Computed values

We ran r2SCAN on AgAlTe2 (I-42d) (-1.6% biaxial strain in the (110) plane) and found that its lattice constant a is 6.373 Å, its lattice constant c is 11.90 Å, its density is 5.361 g/cm³, its mean distance to the nearest neighbour is 2.656 Å, its shortest distance from Al to its first shell of neighbours is 2.616 Å and its longest distance from Al to its first shell of neighbours is 2.627 Å. In the lab, unstrained AgAlTe2 (chalcopyrite, I-42d) shows a = 6.309, c = 11.85 Å (298 K). When SrMg2H6 (P4/mmm) (at 8 GPa) is calculated with PBEsol (remark: without LO-TO splitting), the highest zone-center phonon frequency is 2079 cm⁻¹.